DFT results

- V_O near the a-HfO2/a-InGaZn4O7 interface, site in the amorphous HfO2 film, 1.0 Å off interface 1, bonds to 2 hafnium and 1 zinc: hybrid DFT (HSE06) (remark: one site in one model; shallow levels aren't counted; the defect moves or rebonds away from this site; a lower structure may be missing) stable defect charge from VBM to CBM of amorphous InGaZn4O7 2 e
- V_O near the a-Al2O3/a-InGaZn4O7 interface, within a-Al2O3, 5.1 Å beyond interface 2, first shell of 3 Al: TASK (remark: one site in one model; shallow levels aren't counted; a lower structure may be missing) stable defect charge from VBM to CBM of amorphous InGaZn4O7 2 e